[PET-OMAD-S (machine-learned potential)] Al4Sb3P in P-43m: lowest optical phonon at the zone centre (negative if imaginary) = 67.27 cm⁻¹
[PET-OMat-S (machine-learned potential)] Sn2GeSi in Pmm2, #25, -2% biaxial strain parallel to (001): lowest optical phonon at the zone centre (negative if imaginary) = 53.07 cm⁻¹
[LDA] alpha-molybdenum disilicide: lowest optical phonon at the zone centre (negative if imaginary) = 279.8 cm⁻¹
[PET-OMAD-S (machine-learned potential)] SnGe3 in P-3m1, +4.5% biaxial strain in the (0001) plane: lowest optical phonon at the zone centre (negative if imaginary) = 34.53 cm⁻¹
[PBE] RhAl2 in P4/mmm, #123: lowest optical phonon at the zone centre (negative if imaginary) = 179.3 cm⁻¹
[GFN1-xTB (tight binding)] fluorite-type CoSi2 in Fm-3m, -2.25% biaxial strain in the (111) plane, other dimensions held: lowest optical phonon at the zone centre (negative if imaginary) = 350.2 cm⁻¹
[PET-OMat-S (machine-learned potential)] Zr2PbSi3 in C2/m, #12: lowest optical phonon at the zone centre (negative if imaginary) = 63.28 cm⁻¹
[PBE] MgCd2HgSe4 in Pmm2: lowest optical phonon at the zone centre (negative if imaginary) = 27.07 cm⁻¹
[r²SCAN] W2GeSi in P-6m2, #187: lowest optical phonon at the zone centre (negative if imaginary) = 148.0 cm⁻¹
[SevenNet-l3i5 (machine-learned potential)] Zr3C in P6322, #182: lowest optical phonon at the zone centre (negative if imaginary) = 88.99 cm⁻¹
[PBEsol] Al2PAs in R3m: lowest optical phonon at the zone centre (negative if imaginary) = 85.47 cm⁻¹, mean electronic relative permittivity = 8.937
[Stillinger-Weber (force field)] Cd3SeTe2 in P3m1: lowest optical phonon at the zone centre (negative if imaginary) = 46.62 cm⁻¹
[r²SCAN] CdHgTe2 in P3m1, #156, ε = -3% along [11-20], all other strain components zero: lowest optical phonon at the zone centre (negative if imaginary) = 19.20 cm⁻¹
[GFN1-xTB (tight binding)] beta-tin Si in I41/amd, +4.5% uniaxial strain along [110], other dimensions held: lowest optical phonon at the zone centre (negative if imaginary) = 124.6 cm⁻¹
[SevenNet-0+D3(BJ) (machine-learned potential)] HfGe2SiO8 in C2/m, #12: lowest optical phonon at the zone centre (negative if imaginary) = 96.68 cm⁻¹
[PBEsol] MgZnSe2 in P3m1, #156, -1.6% biaxial strain parallel to (0001): lowest optical phonon at the zone centre (negative if imaginary) = 49.66 cm⁻¹, mean electronic relative permittivity = 5.971
[PBEsol] MoIrSi in F-43m, #216: lowest optical phonon at the zone centre (negative if imaginary) = 245.8 cm⁻¹
[PBE] Ru2GeSi in P21, #4, +0.75% strain applied along the [010] axis: lowest optical phonon at the zone centre (negative if imaginary) = 130.2 cm⁻¹
[GFN1-xTB (tight binding)] W2MoS6 in P3m1, #156, +3% biaxial strain in (0001), no Poisson relaxation (remark: doubtful: it relaxed to a cell whose proportions differ from the given one's by over 8%): lowest optical phonon at the zone centre (negative if imaginary) = 17.74 cm⁻¹
[RPBE] RuNiAl2 in P4/mmm, #123, +0.8% strain applied along the [001] axis: lowest optical phonon at the zone centre (negative if imaginary) = 154.0 cm⁻¹
[PBE+D3(BJ)] B4N3P in Pmm2: lowest optical phonon at the zone centre (negative if imaginary) = -202.5 cm⁻¹
[r²SCAN] InGa2AlAs4 in P-4m2, #115, -3.6% strain applied along the [100] axis: lowest optical phonon at the zone centre (negative if imaginary) = 54.02 cm⁻¹
[PBE] Ta3Mo3N4 in P4mm, +1% uniaxial strain along [110], other dimensions held: lowest optical phonon at the zone centre (negative if imaginary) = 70.84 cm⁻¹
[r²SCAN] indium monoselenide, ultrathin sheet, isotropic in-plane strain of +1%: lowest optical phonon at the zone centre (negative if imaginary) = 66.22 cm⁻¹